The complex formed by a vanadium-on-Si substitution and F in an interstitial position in 4H-carborundum (4H polytype, 0 charge state, Si site with 4 C neighbors at 1.89–1.90 Å) was studied in DFT (r2SCAN), where its mean Bader charge on 3 C atoms at 1.9 Å from the defect centre equals -2.30 e, its mean Bader charge on 2 Si atoms at 2.4 Å from the defect centre equals 2.76 e, its mean Bader charge on 2 Si atoms at 2.7 Å from the defect centre equals 2.71 e, its C Bader charge averaged over 3 atoms of the type with the lower signed value among 2 types 2.9 Å from the defect center equals -2.66 e, its net Bader charge of one carbon atom located 2.9 Å from the center of the defect, for the higher-valued of 2 kinds of site there equals -2.43 e and its Bader effective charge of an individual Si atom at a distance of 3.5 Å from the defect center equals 2.71 e.